With GGA-PBE, we obtain for the monoclinic CuF₂(001) surface (P2₁/c, No. 14) (9.4 Å film) an average nearest-neighbour interatomic distance of 1.898 Å, a z_max − z_min of the slab's atomic positions of 9.045 Å and a min. internuclear distance of 1.889 Å.
Calculations on the tetragonal IrO₂(100) surface (P4₂/mnm, No. 136) (4.5 Å film) with r2SCAN+D3(BJ) yield a density of states within about 0.2 eV of the Fermi energy of 0.806 states/eV per atom.
With r²SCAN, we obtain for the orthorhombic MgAg₂(001) surface (Cmcm, No. 63) (9.5 Å film) (remark: doubtful: the k-mesh, or the interpolation on it, may be too coarse) a workfunction of 4.18 eV.
Calculations on a neutral Ru interstitial (Ruᵢ) in face-centered cubic Ru (36-atom cell, from the pure elements) with PET-OMAD-S (machine-learned potential) yield a defect formation enthalpy ΔHf of 6.77 eV.
Calculations on monoclinic GaAl₅Sb₃As₃ (Pm, No. 6) with GGA-PBEsol yield a hole eff. mass (directional harmonic avg.) of 0.154 m₀ and an E_mix (ref. GaAl₅Sb₆ and GaAl₅As₆, both Pm) of 32.80 meV atom⁻¹.
With PET-OMat-S+D3(BJ) (machine-learned potential), we obtain for orthorhombic Ga₃PSb₂ (Imm2, No. 44) an atomic volume of 25.6 Å³ per atom.
With SCAN, we obtain for orthorhombic Al₂GaAs₃ (Imm2, No. 44) a computed band-gap energy of 1.73 eV.
Calculations on the rhombohedral PbSnSeTe(11-20) surface (R3m, No. 160) (8.8 Å film) with GGA-PBEsol yield an ionization potential (IP) of 4.61 eV.
Calculations on a substitutional Cl impurity at the Se site (Cl_Se) (6-fold site) in triclinic Sb₄Se₃Te₃ (P-1, No. 2) (1 in 9) with DFT-LDA yield a substitutional energy of -0.59 eV.
With PBEsol+D3, we obtain for a neutral Si-on-P antisite defect (Si_P) (site 3 of 3) in a sheet of SiP (36-atom cell, P-rich) (remark: doubtful: it includes the strain energy of another functional's geometry) a defect formation enthalpy ΔHf of 1.90 eV.
With PW91, we obtain for the α-quartz SiO₂(0001) surface (9.2 Å film) an E_vac − E_CBM of 4.40 eV. Experimentally, SiO2 (phase not stated) has an electron affinity of 0.9 eV.
With GGA-PBE, we obtain for the trigonal PtCrSb₂(10-10) surface (P-3m1, No. 164) (7.1 Å film) (remark: doubtful: it includes the strain energy of another functional's geometry) a surface energy σ of 0.67 J m-2.
With r2SCAN+rVV10, we obtain for the (001) surface of NiAl5 (P2/m) (19.4 Å film) (remark: doubtful: the cells may differ in a second way, such as a distortion that only some of them made, so their differences needn't come from the stated change) a density of states within about 0.2 eV of the Fermi energy of 0.376 states/eV per atom.
Calculations on the trigonal In₂AlSbAs₂(11-20) surface (P3m1, No. 156) (8.7 Å film) with HSE yield an E_vac − E_CBM of 3.74 eV.
With GGA-PBEsol, we obtain for orthorhombic GeSiO₄ (Cmmm, No. 65) a unit-cell parameter a of 6.064 Å, a length of lattice vector b of 6.130 Å, a lattice constant c of 2.782 Å, a theoretical density of 5.290 g/cm3, an average nearest-neighbour interatomic distance of 1.808 Å and a min. internuclear distance of 1.797 Å.
With GGA-PBEsol, we obtain for tetragonal Mg₃H₂Cl₄ (I4/mmm, No. 139) a bulk modulus of 27 GPa.
Calculations on Ge substituting for P in K2Pb2PSb (P3m1) (1 in 4) with PBEsol+D3(BJ) (remark: doubtful) yield a total spin moment ms of the cell of 0.111 μ_B and a maximum local spin moment of 0.066 μ_B.
With GGA-PBEsol, we obtain for a substitutional vanadium impurity at the Ti site in tetragonal Sr₂PbTiO₆ (P4mm, No. 99) (1 in 4) (remark: doubtful: it includes the strain energy of another functional's geometry) a substitutional energy of 1.89 eV.
With GGA-PBE, we obtain for a substitutional Ge impurity at the Ga site (Ge_Ga) (next to 1 Ga, 1 S and 2 Te) in a sheet of Ga₄Te₂SeS (12.5% Ge) a workfunction of 3.91 eV.
Calculations on a 2D sheet of monoclinic Tl₂Ti₂AsPSe₁₀ (Cm, No. 8) (2 layers) with rev-vdW-DF2 yield an ionization potential (IP) of 5.81 eV.
Calculations on WTiTe4 (P-6m2) with rev-vdW-DF2 yield a density of states within about 0.4 eV of the Fermi energy of 0.441 states/eV per atom.
With GGA-PBE, we obtain for monoclinic CdSnSi₂O₇ (C2, No. 5) a theoretical density of 4.865 g/cm3, an average nearest-neighbour interatomic distance of 1.733 Å, a unit-cell parameter a of 6.856 Å, a length of lattice vector b of 8.640 Å, a lattice constant c of 4.714 Å and a lattice angle β of the conventional cell of 102.6 deg.
With HSE, we obtain for AgCuIn2S4 (I-4) a computed band-gap energy of 1.24 eV.
Calculations on a 2D sheet of trigonal PtS₂ (P-3m1, No. 164) (1 layer) with r2SCAN+rVV10 (remark: doubtful) yield a hole eff. mass (directional harmonic avg.) of 0.757 m₀.